First-principles data

With HSE06, we obtain for zinc on the silicon site in zinc-blende SiC (3C polytype, charge -1, spin 1/2, about C3v symmetry, nucleus: C with 3 Si at 1.82 to 1.84 Å and 1 Zn at 2.01 Å, 3.36 Å from the atom with the most spin, mean of 3 alike) a ¹³C hyperfine tensor eigenvalue with the smallest absolute value of 0.10 MHz, a principal ¹³C hyperfine coupling constant of intermediate magnitude of 0.30 MHz, a ¹³C hyperfine tensor eigenvalue with the largest absolute value of 15.3 MHz and a core spin-polarisation contribution to the ¹³C Fermi contact term of -5.41 MHz.